Computed values

1. monoclinic P21/c Hf0.5Zr0.5O2 with 12.5% cation-site Yb doping and 3.12% of O sites vacant for charge compensation, cell and ions relaxed to zero stress, single Hf14Zr14Yb4O62 SQS cell: HSE06 on r²SCAN+rVV10 geometries (remark: not checked against measurements; 4f levels left out) highest filled level relative to the polar Pca21 phase's (aligned at the anions) -0.02 eV, lowest empty level relative to the polar Pca21 phase's (aligned at the anions) -0.26 eV
2. P42/nmc tetragonal HfO2, Sr on 9.38% of cation sites, compensating O vacancies on 4.69% of O sites, cell and ions relaxed to zero stress, single Hf29Sr3O61 SQS cell: HSE06 on r²SCAN+rVV10 geometries (remark: not checked against measurements; the polar phase is strongly distorted; the tetragonal cell is distorted, and is tetragonal only on average) highest filled level relative to the polar Pca21 phase's (aligned at the anions) -0.21 eV, lowest empty level relative to the polar Pca21 phase's (aligned at the anions) 0.21 eV
3. t-Hf0.5Zr0.5O2 (space group P42/nmc) with 3.12% Ca on cation sites, 1.56% compensating V_O and 1.56% uncompensated V_O, each per O site, cell and ions relaxed to zero stress, single Zr16Hf15CaO62 SQS cell: HSE06 on r²SCAN+rVV10 geometries (remark: not checked against measurements) highest filled level relative to the polar Pca21 phase's (aligned at the anions) 0.29 eV, lowest empty level relative to the polar Pca21 phase's (aligned at the anions) 0.18 eV
4. monoclinic (P21/c) ZrO2 with Ce on 12.5% of the cation sites, with the dopants filling adjacent cation planes in turn, normal to the polar phase's c axis, stress-free, Zr28Ce4O64 cell: HSE06 on r²SCAN+rVV10 geometries (remark: not checked against measurements) highest filled level relative to the polar Pca21 phase's (aligned at the anions) -0.07 eV, lowest empty level relative to the polar Pca21 phase's (aligned at the anions) -0.01 eV
5. (Gd, Ta)-codoped t-HfO2 (P42/nmc) with dopants on 12.5% and 12.5% of cation sites, respectively, cell and ions relaxed to zero stress, single Hf24Gd4Ta4O64 SQS cell: HSE06 on r²SCAN+rVV10 geometries (remark: not checked against measurements; 4f levels left out) highest filled level relative to the polar Pca21 phase's (aligned at the anions) -0.07 eV, lowest empty level relative to the polar Pca21 phase's (aligned at the anions) 0.13 eV
6. Mo-doped nonpolar orthorhombic HfO2 (Pbcn) with 12.5% Mo and 6.25% compensating vacancies, both as fractions of the cation sites, cell and ions relaxed to zero stress, single Hf26Mo4O64 SQS cell: HSE06 on r²SCAN+rVV10 geometries (remark: not checked against measurements) highest filled level relative to the polar Pca21 phase's (aligned at the anions) -0.26 eV, lowest empty level relative to the polar Pca21 phase's (aligned at the anions) -0.01 eV
7. P42/nmc ZrO2 containing 12.5 cation% La, 6.25 cation% Ce and compensating vacancies on 3.12% of O sites, cell and ions relaxed to zero stress, single Zr26La4Ce2O62 SQS cell: HSE06 on r²SCAN+rVV10 geometries (remark: not checked against measurements; the polar phase is strongly distorted; the tetragonal cell is distorted, and is tetragonal only on average) highest filled level relative to the polar Pca21 phase's (aligned at the anions) -0.06 eV, lowest empty level relative to the polar Pca21 phase's (aligned at the anions) 0.16 eV
8. dual cation-doped m-ZrO2 (P21/c) with Al on 6.25% and Y on 6.25% of cation sites and charge-compensating vacancies on 3.12% of O sites, cell and ions relaxed to zero stress, single Zr28Al2Y2O62 SQS cell: HSE06 on r²SCAN+rVV10 geometries (remark: not checked against measurements; a more distorted form of the stress-free polar phase is lower) highest filled level relative to the polar Pca21 phase's (aligned at the anions) 0.04 eV, lowest empty level relative to the polar Pca21 phase's (aligned at the anions) 0.23 eV
9. vacancy-compensated P21/c ZrO2 with 12.5 cation% Y and 3.12% of the O sites empty (dopants filling adjacent cation layers in sequence, layer normal along c of the polar phase), fully relaxed Zr28Y4O62 supercell: HSE06 on r²SCAN+rVV10 geometries (remark: not checked against measurements; the polar phase is strongly distorted) highest filled level relative to the polar Pca21 phase's (aligned at the anions) -0.10 eV, lowest empty level relative to the polar Pca21 phase's (aligned at the anions) -0.20 eV
10. P42/nmc tetragonal Hf0.5Zr0.5O2, Mn on 3.12% of cation sites, compensating O vacancies on 1.56% of O sites, cell and ions relaxed to zero stress, single Zr16Hf15MnO63 SQS cell: HSE06 on r²SCAN+rVV10 geometries (remark: not checked against measurements) highest filled level relative to the polar Pca21 phase's (aligned at the anions) -0.27 eV, lowest empty level relative to the polar Pca21 phase's (aligned at the anions) 0.43 eV
11. tetragonal (P42/nmc) ZrO2 with Si on 6.25% of the cation sites and uncompensated vacancies on 1.56% of the O sites, stress-free, one quasi-random Zr30Si2O63 cell: HSE06 on r²SCAN+rVV10 geometries (remark: not checked against measurements) highest filled level relative to the polar Pca21 phase's (aligned at the anions) 0.10 eV, lowest empty level relative to the polar Pca21 phase's (aligned at the anions) 0.13 eV
12. (Y, Ta)-codoped t-HfO2 (P42/nmc) with dopants on 6.25% and 6.25% of cation sites, respectively, cell and ions relaxed to zero stress, single Hf28Y2Ta2O64 SQS cell: HSE06 on r²SCAN+rVV10 geometries (remark: not checked against measurements; the tetragonal cell is distorted, and is tetragonal only on average) highest filled level relative to the polar Pca21 phase's (aligned at the anions) -0.11 eV, lowest empty level relative to the polar Pca21 phase's (aligned at the anions) 0.02 eV
13. monoclinic Hf0.5Zr0.5O2 of space group P21/c doped with V at a 6.25% cation-site fraction and N at a 3.12% anion-site fraction, cell and ions relaxed to zero stress, single Hf15Zr15V2O62N2 SQS cell: HSE06 on r²SCAN+rVV10 geometries (remark: not checked against measurements) highest filled level relative to the polar Pca21 phase's (aligned at the anions) -0.05 eV, lowest empty level relative to the polar Pca21 phase's (aligned at the anions) 0.14 eV
14. tetragonal (P42/nmc) ZrO2 with La on 3.12% of the cation sites, Ga on 3.12% of the cation sites and compensating vacancies on 1.56% of the O sites, stress-free, one quasi-random Zr30LaGaO63 cell: HSE06 on r²SCAN+rVV10 geometries (remark: not checked against measurements) highest filled level relative to the polar Pca21 phase's (aligned at the anions) -0.05 eV, lowest empty level relative to the polar Pca21 phase's (aligned at the anions) 0.52 eV
15. non-polar orthorhombic (Pbcn) HfO2 with Ga on 18.8% of the cation sites and compensating vacancies on 4.69% of the O sites, stress-free, one quasi-random Hf26Ga6O61 cell: HSE06 on r²SCAN+rVV10 geometries (remark: not checked against measurements) highest filled level relative to the polar Pca21 phase's (aligned at the anions) -0.30 eV, lowest empty level relative to the polar Pca21 phase's (aligned at the anions) -0.44 eV
16. tetragonal (P42/nmc) ZrO2 with Sr on 3.12% of the cation sites and compensating vacancies on 1.56% of the O sites, stress-free, one quasi-random Zr31SrO63 cell: HSE06 on r²SCAN+rVV10 geometries (remark: not checked against measurements) highest filled level relative to the polar Pca21 phase's (aligned at the anions) -0.05 eV, lowest empty level relative to the polar Pca21 phase's (aligned at the anions) 0.39 eV
17. monoclinic ZrO2 (space group P21/c) with 6.25% Si on the cation sublattice, the dopants stacked plane by plane in adjacent cation planes perpendicular to the c axis of the polar phase, fully relaxed Zr30Si2O64 supercell: HSE06 on r²SCAN+rVV10 geometries (remark: not checked against measurements; the monoclinic phase is strongly distorted) highest filled level relative to the polar Pca21 phase's (aligned at the anions) -0.26 eV, lowest empty level relative to the polar Pca21 phase's (aligned at the anions) -0.08 eV
18. monoclinic P21/c Hf0.5Zr0.5O2 with 3.12% cation-site Zn doping and 1.56% of O sites vacant for charge compensation, cell and ions relaxed to zero stress, single Zr16Hf15ZnO63 SQS cell: HSE06 on r²SCAN+rVV10 geometries (remark: not checked against measurements) highest filled level relative to the polar Pca21 phase's (aligned at the anions) -0.04 eV, lowest empty level relative to the polar Pca21 phase's (aligned at the anions) 0.19 eV
19. antipolar orthorhombic (Pbca) ZrO2 with Ga on 6.25% of the cation sites and Ta on 6.25% of the cation sites, stress-free, one quasi-random Zr28Ga2Ta2O64 cell: HSE06 on r²SCAN+rVV10 geometries (remark: not checked against measurements) highest filled level relative to the polar Pca21 phase's (aligned at the anions) -0.08 eV, lowest empty level relative to the polar Pca21 phase's (aligned at the anions) -0.21 eV
20. monoclinic P21/c Hf0.5Zr0.5O2 with 12.5% cation-site Lu doping and 3.12% of O sites vacant for charge compensation, cell and ions relaxed to zero stress, single Hf14Zr14Lu4O62 SQS cell: HSE06 on r²SCAN+rVV10 geometries (remark: not checked against measurements) highest filled level relative to the polar Pca21 phase's (aligned at the anions) -0.02 eV, lowest empty level relative to the polar Pca21 phase's (aligned at the anions) -0.24 eV
21. (Ga, Ta)-codoped t-HfO2 (P42/nmc) with dopants on 12.5% and 12.5% of cation sites, respectively, cell and ions relaxed to zero stress, single Hf24Ga4Ta4O64 SQS cell: HSE06 on r²SCAN+rVV10 geometries (remark: not checked against measurements; the tetragonal cell is distorted, and is tetragonal only on average) highest filled level relative to the polar Pca21 phase's (aligned at the anions) -0.20 eV, lowest empty level relative to the polar Pca21 phase's (aligned at the anions) 0.01 eV
22. P42/nmc tetragonal Hf0.5Zr0.5O2, Nd on 12.5% of cation sites, compensating O vacancies on 3.12% of O sites, cell and ions relaxed to zero stress, single Hf14Zr14Nd4O62 SQS cell: HSE06 on r²SCAN+rVV10 geometries (remark: not checked against measurements; 4f levels left out) highest filled level relative to the polar Pca21 phase's (aligned at the anions) 0.00 eV, lowest empty level relative to the polar Pca21 phase's (aligned at the anions) 0.35 eV
23. In,Nb co-doped antipolar orthorhombic Pbca ZrO2 with 6.25% In and 6.25% Nb on the cation sites, cell and ions relaxed to zero stress, single Zr28In2Nb2O64 SQS cell: HSE06 on r²SCAN+rVV10 geometries (remark: not checked against measurements) highest filled level relative to the polar Pca21 phase's (aligned at the anions) -0.12 eV, lowest empty level relative to the polar Pca21 phase's (aligned at the anions) -0.08 eV
24. non-polar orthorhombic (Pbcn) HfO2 with Er on 6.25% of the cation sites and compensating vacancies on 1.56% of the O sites, stress-free, one quasi-random Hf30Er2O63 cell: HSE06 on r²SCAN+rVV10 geometries (remark: not checked against measurements; 4f levels left out) highest filled level relative to the polar Pca21 phase's (aligned at the anions) -0.31 eV, lowest empty level relative to the polar Pca21 phase's (aligned at the anions) -0.23 eV
25. nonpolar orthorhombic Pbcn polymorph of Hf0.5Zr0.5O2 at an Mg cation fraction of 3.12% and a compensating O-vacancy site fraction of 1.56%, cell and ions relaxed to zero stress, single Zr16Hf15MgO63 SQS cell: HSE06 on r²SCAN+rVV10 geometries (remark: not checked against measurements) highest filled level relative to the polar Pca21 phase's (aligned at the anions) -0.31 eV, lowest empty level relative to the polar Pca21 phase's (aligned at the anions) -0.04 eV
26. nonpolar Pbcn phase of HfO2 with 6.25% of the cations replaced by Al, 3.12% by Ti and 1.56% of the O atoms removed for charge neutrality, cell and ions relaxed to zero stress, single Hf29Al2TiO63 SQS cell: HSE06 on r²SCAN+rVV10 geometries (remark: not checked against measurements) highest filled level relative to the polar Pca21 phase's (aligned at the anions) -0.20 eV, lowest empty level relative to the polar Pca21 phase's (aligned at the anions) -0.07 eV
27. P42/nmc tetragonal Hf0.5Zr0.5O2, Sr on 9.38% of cation sites, compensating O vacancies on 4.69% of O sites, cell and ions relaxed to zero stress, single Zr15Hf14Sr3O61 SQS cell: HSE06 on r²SCAN+rVV10 geometries (remark: not checked against measurements; the tetragonal cell is distorted, and is tetragonal only on average; nearer to cubic than to tetragonal) highest filled level relative to the polar Pca21 phase's (aligned at the anions) 0.01 eV, lowest empty level relative to the polar Pca21 phase's (aligned at the anions) 0.28 eV
28. antipolar orthorhombic (Pbca) ZrO2 with Ca on 3.12% of cation sites, compensating vacancies on 1.56% and uncompensated vacancies on 1.56% of O sites, cell and ions relaxed to zero stress, single Zr31CaO62 SQS cell: HSE06 on r²SCAN+rVV10 geometries (remark: not checked against measurements) highest filled level relative to the polar Pca21 phase's (aligned at the anions) -0.05 eV, lowest empty level relative to the polar Pca21 phase's (aligned at the anions) -0.01 eV
29. Gd,Ta co-doped antipolar orthorhombic Pbca ZrO2 with 6.25% Gd and 6.25% Ta on the cation sites, cell and ions relaxed to zero stress, single Zr28Gd2Ta2O64 SQS cell: HSE06 on r²SCAN+rVV10 geometries (remark: not checked against measurements; 4f levels left out) highest filled level relative to the polar Pca21 phase's (aligned at the anions) -0.11 eV, lowest empty level relative to the polar Pca21 phase's (aligned at the anions) -0.16 eV
30. Y/Ti co-doped ZrO2 (6.25/3.12 cat.%, antipolar o-phase, Pbca) with 1.56% of its O sites vacant for charge balance, cell and ions relaxed to zero stress, single Zr29Y2TiO63 SQS cell: HSE06 on r²SCAN+rVV10 geometries (remark: not checked against measurements) highest filled level relative to the polar Pca21 phase's (aligned at the anions) -0.17 eV, lowest empty level relative to the polar Pca21 phase's (aligned at the anions) 0.33 eV
31. monoclinic (P21/c) HfO2 with Y on 12.5% of the cation sites and Nb on 12.5% of the cation sites, stress-free, one quasi-random Hf24Y4Nb4O64 cell: HSE06 on r²SCAN+rVV10 geometries (remark: not checked against measurements) highest filled level relative to the polar Pca21 phase's (aligned at the anions) 0.02 eV, lowest empty level relative to the polar Pca21 phase's (aligned at the anions) -0.19 eV
32. (Lu, Nb)-codoped t-Hf0.5Zr0.5O2 (P42/nmc) with dopants on 12.5% and 12.5% of cation sites, respectively, cell and ions relaxed to zero stress, single Hf12Zr12Lu4Nb4O64 SQS cell: HSE06 on r²SCAN+rVV10 geometries (remark: not checked against measurements) highest filled level relative to the polar Pca21 phase's (aligned at the anions) -0.09 eV, lowest empty level relative to the polar Pca21 phase's (aligned at the anions) 0.12 eV